Simulation summary

## Pd12ZrGe2Si3 [#174]
r²SCAN+rVV10 results
remark: doubtful: it includes the strain energy of another functional's geometry
energy of mixing from Pd4GeSi and Pd4ZrSi in the P-6 structure: 0.661 meV/atom